Simulation summary

When TiP₂S₇ (C2, No. 5) is calculated with r2SCAN+rVV10, the exfoliation energy is 10.8 meV/Å^2. We ran r2SCAN+D4 on Hg₂Br (C2/m, No. 12) and found that its exfoliation energy is 22.3 meV/Å^2.